Computed values

Bis(ethylcyclopentadienyl)ruthenium adsorbed on hydroxylated monoclinic HfO2(-111), with 2.3 terminal OH and 2.3 bridging OH per nm² (1.31 nm² cell) was studied in transition-state theory on rev-vdW-DF2//r2SCAN+rVV10 (remark: not checked against measurements), where its Arrhenius activation energy of molecular desorption (250 °C) equals 0.76 eV, its log10 of the rate constant of molecular desorption in s⁻¹ (150 °C) equals 8.7, its log10 of the rate constant of molecular desorption in s⁻¹ (250 °C) equals 10.5, its log10 of the rate constant of molecular desorption in s⁻¹ (350 °C) equals 11.6 and its log10 of the rate constant of molecular desorption in s⁻¹ (450 °C) equals 12.4. Within transition-state theory on rev-vdW-DF2//r2SCAN+rVV10, bis(cyclopentadienyl)dimethylhafnium adsorbed on a full inhibitor layer of aniline (bound by aniline → C6H6N* + ½ H2; 2.7 per nm²), less one molecule per cell, on bare tungsten(110) (1.48 nm² supercell) (remark: not checked against measurements; with estimated vibrations) is found to have a Arrhenius activation energy of molecular desorption (250 °C) of 0.82 eV, a log10 of the rate constant of molecular desorption in s⁻¹ (150 °C) of 8.0, a log10 of the rate constant of molecular desorption in s⁻¹ (250 °C) of 9.9 and a log10 of the rate constant of molecular desorption in s⁻¹ (350 °C) of 11.2. Bis(ethylcyclopentadienyl)ruthenium adsorbed on a full inhibitor layer of phenol (bound by phenol + OH* → C6H5O* + H2O; 4.1 per nm²), less one molecule per cell, on amorphous SiO2 surface with an OH density of 4.1 nm⁻² (1.45 nm² supercell) was studied in transition-state theory on ωB97M-V//r2SCAN+rVV10 (remark: not checked against measurements; one patch of a glass that a learned potential made; the slab has a lower form; with estimated vibrations), where its Arrhenius activation energy of molecular desorption (250 °C) equals 0.97 eV, its log10 of the rate constant of molecular desorption in s⁻¹ (150 °C) equals 6.7, its log10 of the rate constant of molecular desorption in s⁻¹ (250 °C) equals 8.9 and its log10 of the rate constant of molecular desorption in s⁻¹ (350 °C) equals 10.4. (1,3-cyclohexadiene)(p-cymene)ruthenium adsorbed on a full inhibitor layer of bis(dimethylamino)dimethylsilane (bound by SiMe2(NMe2)2 → SiC4H12N* + C2H6N*; 1.1 per nm²), less one molecule per cell, on bare TiN(100) (1.78 nm² cell) was studied in transition-state theory on optB88-vdW//r2SCAN+rVV10 (remark: not checked against measurements; with estimated vibrations), where its Arrhenius activation energy of molecular desorption (250 °C) equals 1.37 eV, its log10 of the rate constant of molecular desorption in s⁻¹ (150 °C) equals 2.6, its log10 of the rate constant of molecular desorption in s⁻¹ (250 °C) equals 5.7 and its log10 of the rate constant of molecular desorption in s⁻¹ (350 °C) equals 7.8.